Within PBEsol, CuInSiS<sub>4</sub> (I-4) is found to have a second-order elastic constant C<sub>33</sub> of 64.03 GPa, a second-order elastic constant C<sub>44</sub> of 35.11 GPa, a Poisson's ratio (Hill) of 0.284, a polycrystalline P-wave velocity of 4.494 km/s, an isotropic aggregate V<sub>S</sub> of 2.468 km/s and an elastic-constant Debye temperature T<sub>D</sub> of 296.1 K.

AuSn2In (P4/mmm) was studied in PBEsol, where its second-order elastic constant C<sub>33</sub> equals 73.59 GPa, its second-order elastic constant C<sub>44</sub> equals 14.28 GPa, its directionally averaged bare plasma frequency equals 8.722 eV, its intraband plasma energy for polarisation parallel to the basal plane equals 8.650 eV, its Drude plasma energy ħω_p along the c axis equals 8.863 eV and its mean ρ<sub>0</sub> × λ over crystal directions equals 8.685 10⁻¹⁶ Ω m².

Within HSE06, WSn<sub>2</sub> (I4/mcm) is found to have a second-order elastic constant C<sub>33</sub> of 327.9 GPa, a second-order elastic constant C<sub>44</sub> of 91.89 GPa, a Poisson's ratio (Hill) of 0.215, a polycrystalline P-wave velocity of 4.966 km/s, an isotropic aggregate V<sub>S</sub> of 2.992 km/s and an elastic-constant Debye temperature T<sub>D</sub> of 359.5 K.

Within HSE06, SrCaZn (P4/nmm) is found to have a second-order elastic constant C<sub>33</sub> of 34.51 GPa, a second-order elastic constant C<sub>44</sub> of 10.47 GPa, a Poisson's ratio (Hill) of 0.312, a polycrystalline P-wave velocity of 3.313 km/s, an isotropic aggregate V<sub>S</sub> of 1.731 km/s and an elastic-constant Debye temperature T<sub>D</sub> of 174.2 K.

Ti<sub>4</sub>IrAg (P4/mmm) was studied in PBEsol, where its second-order elastic constant C<sub>33</sub> equals 178.8 GPa, its second-order elastic constant C<sub>44</sub> equals 96.00 GPa, its directionally averaged bare plasma frequency equals 3.424 eV, its intraband plasma energy for polarisation parallel to the basal plane equals 3.670 eV, its Drude plasma energy ħω_p along the c axis equals 2.869 eV and its mean ρ<sub>0</sub> × λ over crystal directions equals 15.88 10⁻¹⁶ Ω m².

Ga2SeTe2 (R-3m) was studied in r²SCAN+rVV10 (remark: doubtful: it relaxed to a cell whose proportions differ from the given one's by over 8%), where its second-order elastic constant C<sub>33</sub> equals 32.82 GPa, its second-order elastic constant C<sub>44</sub> equals 10.21 GPa and its Poisson's ratio (Hill) equals 0.345.

AgIrS<sub>2</sub> (P-3m1) was studied in PBEsol, where its second-order elastic constant C<sub>33</sub> equals 146.3 GPa, its second-order elastic constant C<sub>44</sub> equals 1.33 GPa and its Poisson's ratio (Hill) equals 0.443.

Tl<sub>3</sub>ClBr<sub>2</sub> (P-3m1) was studied in PBEsol+SOC, where its second-order elastic constant C<sub>33</sub> equals 25.79 GPa, its second-order elastic constant C<sub>44</sub> equals 14.79 GPa, its Poisson's ratio (Hill) equals 0.350, its polycrystalline P-wave velocity equals 2.194 km/s, its isotropic aggregate V<sub>S</sub> equals 1.053 km/s and its elastic-constant Debye temperature T<sub>D</sub> equals 109.1 K.

Within PBEsol, CdPt<sub>5</sub>Sb (P4/mmm) is found to have a second-order elastic constant C<sub>33</sub> of 262.8 GPa, a second-order elastic constant C<sub>44</sub> of 76.14 GPa, a Poisson's ratio (Hill) of 0.355, a polycrystalline P-wave velocity of 4.135 km/s, an isotropic aggregate V<sub>S</sub> of 1.961 km/s and an elastic-constant Debye temperature T<sub>D</sub> of 254.8 K.

TiMo<sub>3</sub>S<sub>6</sub>Te<sub>2</sub> (P3m1) was studied in rVV10, where its second-order elastic constant C<sub>33</sub> equals 53.42 GPa, its second-order elastic constant C<sub>44</sub> equals 9.14 GPa and its Poisson's ratio (Hill) equals 0.272.

Within PBEsol, MoNi<sub>5</sub> (P-62m) is found to have a second-order elastic constant C<sub>33</sub> of 426.4 GPa, a second-order elastic constant C<sub>44</sub> of 65.17 GPa, a Poisson's ratio (Hill) of 0.344, a polycrystalline P-wave velocity of 6.144 km/s, an isotropic aggregate V<sub>S</sub> of 2.997 km/s and an elastic-constant Debye temperature T<sub>D</sub> of 449.6 K.

Within PBEsol, Hf<sub>3</sub>NbAl<sub>2</sub>C<sub>2</sub> (P3m1) is found to have a second-order elastic constant C<sub>33</sub> of 268.0 GPa, a second-order elastic constant C<sub>44</sub> of 119.9 GPa, a Poisson's ratio (Hill) of 0.206, a polycrystalline P-wave velocity of 5.713 km/s, an isotropic aggregate V<sub>S</sub> of 3.477 km/s and an elastic-constant Debye temperature T<sub>D</sub> of 456.7 K.